According to r2SCAN+D3(BJ)-ATM, GaY5Ge3 (Cm, monoclinic) has an electronic DOS in a window of about ±0.4 eV centered on the Fermi energy of 0.631 states/eV per atom and an excess enthalpy over a mechanical mixture of C2/m Y5Ga4 and C2/m Y5Ge4 of -19.48 meV per atom.
According to rev-vdW-DF2, the point defect Zr_Ta in 2H-TaSe2 (P63/mmc, hexagonal) (with 12.5% zirconium) (remark: doubtful: the cells may differ in a second way, such as a distortion that only some of them made, so their differences needn't come from the stated change) has an electronic DOS in a window of about ±0.4 eV centered on the Fermi energy of 0.613 states/eV per atom.
According to MS-B86bl, a neutral Mo-on-Se antisite (site 4 of 6) in NbMo3Se6Te2 (P3m1) (36-atom cell) (remark: doubtful: the cells may differ in a second way, such as a distortion that only some of them made, so their differences needn't come from the stated change) has an electronic DOS in a window of about ±0.4 eV centered on the Fermi energy of 0.201 states/eV per atom.
At the GGA-PBEsol level, MoNb5Ti2 (I4/mmm, tetragonal) shows an electronic DOS in a window of about ±0.4 eV centered on the Fermi energy of 1.443 states/eV per atom.
According to MS-B86bl, a neutral Ni vacancy in HfZrNi4 (F-43m) (24-atom cell) has an electronic DOS in a window of about ±0.4 eV centered on the Fermi energy of 0.866 states/eV per atom.
At the HSE level, the point defect Fe_Ir in L12 Ir3Ti (site fraction 1/24) shows an electronic DOS in a window of about ±0.4 eV centered on the Fermi energy of 0.479 states/eV per atom, a DOS spin polarization near EF of 0.51 %, a net magnetic moment of the simulation cell (spin only) of 3.107 μ_B and a largest local magnetic moment (spin contribution) of 3.462 μ_B.
According to vdW-DF2, ZnTa2Br6 (C2/m, monoclinic) (remark: doubtful: the average over energy may be far from the value at the Fermi level itself, and can even change the other way) has an electronic DOS in a window of about ±0.4 eV centered on the Fermi energy of 0.409 states/eV per atom.
According to DFT-LDA, TiBr2Cl (Ama2) has an electronic DOS in a window of about ±0.4 eV centered on the Fermi energy of 1.234 states/eV per atom and a largest local magnetic moment (spin contribution) of 0.000 μ_B.
According to SCAN, Al3AgNi2 (P3m1, trigonal) has an electronic DOS in a window of about ±0.4 eV centered on the Fermi energy of 0.464 states/eV per atom.
According to HSE, AlNb4GeC2 (P-6m2, hexagonal) has an electronic DOS in a window of about ±0.4 eV centered on the Fermi energy of 0.317 states/eV per atom.
According to TM, A15 Mo3Sn (Pm-3n) has an electronic DOS in a window of about ±0.4 eV centered on the Fermi energy of 0.580 states/eV per atom.
At the HSEsol level, Hf3Te2 (I4/mmm, tetragonal) shows an electronic DOS in a window of about ±0.4 eV centered on the Fermi energy of 0.398 states/eV per atom.
At the GGA-PBEsol level, the point defect Ag_i^0 in Ag8Pd (I4/mmm, tetragonal) (27-atom simulation cell) (remark: doubtful) shows an electronic DOS in a window of about ±0.4 eV centered on the Fermi energy of 0.223 states/eV per atom.
At the HSE level, Mg7Sb (Fm-3m, cubic) shows an electronic DOS in a window of about ±0.4 eV centered on the Fermi energy of 0.317 states/eV per atom.
At the GGA-PBEsol level, Pb3NiY5 (P63/mcm, hexagonal) shows an electronic DOS in a window of about ±0.4 eV centered on the Fermi energy of 0.754 states/eV per atom.
According to MS0, WHfSi2C4 (P3m1, trigonal) has an electronic DOS in a window of about ±0.4 eV centered on the Fermi energy of 0.327 states/eV per atom.
At the HSE level, Mn2CoB2 (Cmmm) shows an electronic DOS in a window of about ±0.4 eV centered on the Fermi energy of 0.206 states/eV per atom, a DOS spin polarization near EF of 34.37 % and a largest local magnetic moment (spin contribution) of 3.456 μ_B.
At the DFT-LDA level, the point defect In_Mg (next to 8 Mg and 4 Sc) in Sc4Mg5 (I4/mmm, tetragonal) (with 20% indium) shows an electronic DOS in a window of about ±0.4 eV centered on the Fermi energy of 0.922 states/eV per atom.
At the GGA-PBEsol level, the point defect V_Fe^0 (next to 8 Fe and 4 Pd) in PdPtFe6 (P4/mmm, tetragonal) (32-atom simulation cell) shows an electronic DOS in a window of about ±0.4 eV centered on the Fermi energy of 1.166 states/eV per atom, a DOS spin polarization near EF of -40.52 %, a net magnetic moment of the simulation cell (spin only) of 64.08 μ_B and a largest local magnetic moment (spin contribution) of 2.771 μ_B.
At the HISS level, the point defect Ge_Ga in GaAgSc2 (P4/mmm, tetragonal) (site fraction 1/8) shows an electronic DOS in a window of about ±0.4 eV centered on the Fermi energy of 0.431 states/eV per atom.
At the DFT-LDA level, the point defect Pt_Fe in FeTa4P (P4/mcc, tetragonal) (site fraction 1/4) shows an electronic DOS in a window of about ±0.4 eV centered on the Fermi energy of 0.831 states/eV per atom.
According to GGA-PBEsol, the point defect Ba_Sr (next to 16 In) in In7AuSr2 (Cmm2, orthorhombic) (site fraction 1/6) has an electronic DOS in a window of about ±0.4 eV centered on the Fermi energy of 0.322 states/eV per atom.
According to OFR2, Al3Cu2Sc (P6/mmm, hexagonal) has an electronic DOS in a window of about ±0.4 eV centered on the Fermi energy of 0.302 states/eV per atom.
According to vdW-DF3-opt2, the point defect V_Rh^0 in AgRh2Sc3 (P4/mmm, tetragonal) (24-atom simulation cell) has an electronic DOS in a window of about ±0.4 eV centered on the Fermi energy of 0.743 states/eV per atom.